Simulation summary

Task: estimate the r2SCAN+rVV10 with HSE06 band edges result for Ag₅SbS₄ (110) (Cmc2₁) on MnTe (0001) (P6₃/mmc).
Answer: valence-band offset (Ag₅SbS₄ minus MnTe) -0.78 eV and conduction-band offset (Ag₅SbS₄ minus MnTe) -0.36 eV